Simulation summary

tetragonal CaIrSn (P4/nmm, No. 129) by DFT (r2SCAN) => mass per unit volume 8.408 g/cm³, ⟨dNN⟩ 2.823 Å, a 4.425 Å, lattice parameter c 7.081 Å, avg. NN distance at the Ir site (4 neighbors) 2.687 Å
cubic Mo3Cu (Pm-3n, No. 223) by DFT (PBEsol) => mass per unit volume 10.17 g/cm³, ⟨dNN⟩ 2.501 Å, a 4.859 Å, avg. NN distance at the Cu site (12 neighbors) 2.716 Å
K2Na2SiCN4 (Cm) by DFT (r2SCAN) => mass per unit volume 2.052 g/cm³, ⟨dNN⟩ 1.868 Å, a 11.66 Å, lattice parameter b 5.507 Å, lattice parameter c 5.559 Å, conventional-cell β 92.80 °
orthorhombic MoNAs (Cmc21, No. 36) by DFT (r2SCAN) => mass per unit volume 8.143 g/cm³, ⟨dNN⟩ 2.003 Å, a 3.048 Å, lattice parameter b 10.40 Å, lattice parameter c 4.757 Å, avg. NN distance at the N site (5 neighbors) 2.167 Å
Ta3VWCr (Imm2) by DFT (PBEsol) => mass per unit volume 14.83 g/cm³, ⟨dNN⟩ 2.673 Å, a 4.421 Å, lattice parameter b 4.426 Å, lattice parameter c 18.99 Å, average distance d_avg from Ta to the 14 nearest atoms 2.908 Å
orthorhombic NbRu (Cmcm, No. 63) by DFT (PBEsol) => mass per unit volume 10.20 g/cm³, ⟨dNN⟩ 2.483 Å, a 3.004 Å, lattice parameter b 9.662 Å, lattice parameter c 4.352 Å, avg. NN distance at the Ru site (11 neighbors) 2.774 Å
monoclinic In3Al3AsN4Sb (Cm, No. 8) by DFT (r2SCAN) => mass per unit volume 5.662 g/cm³, ⟨dNN⟩ 2.112 Å, a 12.41 Å, lattice parameter b 3.348 Å, lattice parameter c 10.47 Å, conventional-cell β 113.9 °
orthorhombic TiWCN (Pmn21, No. 31) by DFT (r2SCAN) => mass per unit volume 10.55 g/cm³, ⟨dNN⟩ 2.146 Å, a 2.887 Å, lattice parameter b 5.569 Å, lattice parameter c 5.043 Å, avg. NN distance at the Ti site (6 neighbors) 2.187 Å
tetragonal NaCuAsO4 (I-4, No. 82) by DFT (r2SCAN) => mass per unit volume 3.878 g/cm³, ⟨dNN⟩ 1.819 Å, a 5.491 Å, lattice parameter c 6.405 Å, avg. NN distance at the Na site (4 neighbors) 2.311 Å
trigonal RbLiGeF6 (P312, No. 149) by DFT (r2SCAN) => mass per unit volume 3.341 g/cm³, ⟨dNN⟩ 1.940 Å, a 5.132 Å, lattice parameter c 6.080 Å, avg. NN distance at the Ge site (6 neighbors) 1.806 Å
orthorhombic RhPtNi2Cu4 (Fmm2, No. 42) by DFT (r2SCAN) => mass per unit volume 11.44 g/cm³, ⟨dNN⟩ 2.527 Å, a 5.276 Å, lattice parameter b 7.100 Å, lattice parameter c 10.38 Å, average distance d_avg from Pt to the 12 nearest atoms 2.596 Å
tetragonal Ti2Hg (I4/mmm, No. 139) by DFT (r2SCAN) => mass per unit volume 9.089 g/cm³, ⟨dNN⟩ 2.851 Å, a 2.890 Å, lattice parameter c 12.96 Å, avg. NN distance at the Hg site (12 neighbors) 2.995 Å
cubic TiRuFeGe (F-43m, No. 216), +3% axial strain in the [001] direction by hybrid DFT (HSE06) => mass per unit volume 8.883 g/cm³, ⟨dNN⟩ 2.564 Å, min. Ge–1NN distance 2.564 Å, maximum distance from Ge to its first-shell neighbors 2.564 Å, mean lateral strain ε_lat -0.747 %
monoclinic Pb3Hg2Se3Te2 (Cm, No. 8) by DFT (PBEsol) => mass per unit volume 8.837 g/cm³, ⟨dNN⟩ 2.894 Å, a 30.31 Å, lattice parameter b 4.375 Å, lattice parameter c 4.337 Å, conventional-cell β 98.14 °
AgInSe2 (R3m) by DFT (PBEsol) => mass per unit volume 5.756 g/cm³, ⟨dNN⟩ 2.574 Å, a 4.301 Å, lattice parameter c 20.56 Å, minimum nearest-neighbour distance for Ag 2.538 Å [measured: AgInSe2 (chalcopyrite, I-42d): density 5.82 g/cm³ (298 K)]
hexagonal Ag3Si (P63/mmc, No. 194) by DFT (r2SCAN) => mass per unit volume 8.756 g/cm³, ⟨dNN⟩ 2.821 Å, a 5.800 Å, lattice parameter c 4.579 Å, avg. NN distance at the Ag site (12 neighbors) 2.871 Å
Al3AsSb2 (Imm2) by DFT (r2SCAN) => mass per unit volume 4.076 g/cm³, ⟨dNN⟩ 2.538 Å, a 4.252 Å, lattice parameter b 12.75 Å, lattice parameter c 6.003 Å, avg. NN distance at the Al site (4 neighbors) 2.604 Å
rhombohedral GeHgSe2 (R3m, No. 160) by r2SCAN+rVV10 => mass per unit volume 6.782 g/cm³, ⟨dNN⟩ 2.589 Å, a 3.981 Å, lattice parameter c 23.07 Å, avg. NN distance at the Ge site (4 neighbors) 2.595 Å
tetragonal Mg3Sc2Os (P4/mmm, No. 123) by DFT (r2SCAN) => mass per unit volume 4.648 g/cm³, ⟨dNN⟩ 2.931 Å, a 3.238 Å, lattice parameter c 12.03 Å, avg. NN distance at the Os site (8 neighbors) 2.754 Å
hexagonal Sc2WB6 (P6/mmm, No. 191) by DFT (r2SCAN) => mass per unit volume 6.708 g/cm³, ⟨dNN⟩ 1.993 Å, a 5.346 Å, lattice parameter c 3.387 Å, avg. NN distance at the W site (12 neighbors) 2.443 Å
monoclinic Ag2InSnSb2 (Cm, No. 8) by DFT (PBEsol) => mass per unit volume 8.339 g/cm³, ⟨dNN⟩ 2.940 Å, average distance d_avg from In to the 15 nearest atoms 3.401 Å, average distance d_avg from Sn to the 15 nearest atoms 3.401 Å
orthorhombic PtCo2 (Cmcm, No. 63) by DFT (r2SCAN) => mass per unit volume 13.84 g/cm³, ⟨dNN⟩ 2.512 Å, a 3.671 Å, lattice parameter b 10.85 Å, lattice parameter c 3.771 Å, avg. NN distance at the Co site (12 neighbors) 2.599 Å
monoclinic Sr2CdPbS4 (P2/m, No. 10) by DFT (r2SCAN) => mass per unit volume 5.059 g/cm³, ⟨dNN⟩ 2.901 Å, a 7.157 Å, lattice parameter b 4.178 Å, lattice parameter c 7.271 Å, conventional-cell β 109.8 °
tetragonal Y2VAsO8 (I-4m2, No. 119) by DFT (r2SCAN) => mass per unit volume 4.508 g/cm³, ⟨dNN⟩ 1.803 Å, a 7.101 Å, lattice parameter c 6.307 Å, average distance d_avg from V to the 4 nearest atoms 1.711 Å, average distance d_avg from As to the 4 nearest atoms 1.696 Å